{"compound": "orthorhombic Cu2SiS3", "space_group": "Cmc21, #36", "system": "Br atom occupying a S lattice site (next to 3 Cu and 1 Si), 1/18 substitution", "method": "r2SCAN+D4", "net spin magnetization integrated over the cell [μB]": 1, "max. atomic spin moment ms [μB]": 0.202}
{"compound": "orthorhombic Pt3AgCu4", "space_group": "Pmm2, #25", "method": "r2SCAN", "V/N [Å³ per atom]": 13.8}
{"compound": "chalcopyrite copper indium diselenide", "space_group": "I-42d, #122", "system": "Au atom occupying a Cu lattice site, 1/8 substitution", "method": "revM06", "calculated largest Eg near the Fermi energy [eV]": 2.208, "calculated energy separation between the highest filled and lowest empty states [eV]": 2.208, "expt.": "undoped CuInSe2 (I-42d): band gap 1.04 eV (298 K)"}
{"compound": "hexagonal TiNb2N3(11-20) surface", "space_group": "P-6m2, #187", "system": "film 4.4 angstroms in thickness", "method": "r2SCAN", "E_vac − EF [eV]": 3.80}
{"compound": "rhombohedral FeCo4Ni2", "space_group": "R3m, #160", "method": "PBEsol", "V/N [Å³ per atom]": 10.5}
{"compound": "monoclinic HfVSi2O7", "space_group": "C2, #5", "system": "neutral He at an interstitial site, 33-site supercell", "method": "HSE06", "calculated largest Eg near the Fermi energy [eV]": 3.575, "calculated energy separation between the highest filled and lowest empty states [eV]": 3.575, "net spin magnetization integrated over the cell [μB]": 9, "max. atomic spin moment ms [μB]": 2.438}
{"compound": "A15 trimolybdenum silicide", "space_group": "Pm-3n, #223", "system": "W atom occupying a Si lattice site, 1/8 substitution", "method": "HSE06", "near-Fermi-level density of states (DOS, window half-width ≈ 0.4 eV) [states/eV per atom]": 0.460}
{"compound": "tetragonal VMo4Ir5(110) surface", "space_group": "P4/mmm, #123", "system": "film 7.7 angstroms in thickness", "method": "HSE06", "remark": "doubtful: it includes the strain energy of another functional's geometry", "γ_surf [J/m²]": 3.52}
{"compound": "trigonal Hf3TiSe5Te3", "space_group": "P3m1, #156", "method": "PBEsol+DMFT", "largest local d moment surviving at long times in the paramagnet [μB]": 0.100, "largest unscreened (instantaneous) d-shell local moment [μB]": 1.500}
{"compound": "pyrite-type PdN2", "space_group": "Pa-3", "method": "r2SCAN", "calculated band gap Eg [eV]": 0.20}
{"compound": "SbAt3", "space_group": "R-3", "system": "sheet, 3 layers", "method": "HSE06+D3(BJ)", "E_vac − E_VBM [eV]": 6.10}
{"compound": "orthorhombic MnFeGe", "space_group": "Pmmn, #59", "method": "HSE06", "calculated band gap Eg [eV]": 0.00}
{"compound": "tetragonal VPd(001) surface", "space_group": "P4/nmm, #129", "system": "film 5.9 angstroms in thickness", "method": "HSE06", "remark": "doubtful: it includes the strain energy of another functional's geometry", "γ_surf [J/m²]": 1.68}
{"compound": "orthorhombic barium disilicide", "system": "Ru atom occupying a Si lattice site (site 2 of 3), 1/16 substitution", "method": "r2SCAN", "lattice constant a [Å]": 8.838, "lattice parameter b [Å]": 6.780, "length of lattice vector c [Å]": 11.76, "average distance from the dopant site to its 3 nearest neighbors [Å]": 2.451, "change in average atomic volume [%]": -0.486}
{"compound": "monoclinic TiSn2TaSe6S2", "space_group": "Pm, #6", "method": "r2SCAN+D3(BJ)", "V/N [Å³ per atom]": 24.2}
{"compound": "monoclinic TaSn4S5Se5", "space_group": "Cm, #8", "method": "rVV10", "K0 [GPa]": 32}
{"compound": "tetragonal Zn5S2SeTe2(100) surface", "space_group": "I-4m2, #119", "system": "film 6.1 angstroms in thickness", "method": "r2SCAN", "E_vac − E_VBM [eV]": 5.28}
{"compound": "monoclinic ordered Si0.5Ge1.5C3", "space_group": "Cm, #8", "method": "HSE06", "remark": "doubtful: it includes the strain energy of another functional's geometry", "ΔE_mix vs. Cm Si2C3 and Cm Ge2C3 [meV atom⁻¹]": 7.114}
{"compound": "rhombohedral ordered YGa1.5Al1.5(0001) surface", "space_group": "R-3m, #166", "system": "film 9.3 angstroms in thickness", "method": "r2SCAN", "γ_surf [J/m²]": 1.07}
{"compound": "tetragonal Mg5Sc4", "space_group": "I4/mmm, #139", "system": "neutral vacant Mg site (next to 6 Mg and 6 Sc), supercell size: 27 atoms, chemical potential limit: Sc-rich", "method": "PBEsol", "E_form [eV]": 1.50}
{"compound": "orthorhombic Pd3Se(100) surface", "space_group": "Cmcm, #63", "system": "film 11.5 angstroms in thickness", "method": "HISS", "near-Fermi-level density of states (DOS, window half-width ≈ 0.2 eV) [states/eV per atom]": 0.324}
{"compound": "monoclinic FeCo2Pt5Ni2(110) surface", "space_group": "P2/m, #10", "system": "film 6.9 angstroms in thickness", "method": "PBEsol", "γ_surf [J/m²]": 2.45}
{"compound": "La3Y5S8", "space_group": "R-3m", "system": "neutral La vacancy, 32-atom cell, from the pure elements", "method": "HSE06", "remark": "doubtful: it includes the strain energy of another functional's geometry", "E_form [eV]": 1.54}
{"compound": "triclinic potassium trichloride", "space_group": "P-1, #2", "system": "Te atom occupying a Cl lattice site (4-fold site), 1/24 substitution", "method": "PBEsol", "net spin magnetization integrated over the cell [μB]": 1, "max. atomic spin moment ms [μB]": 0.374}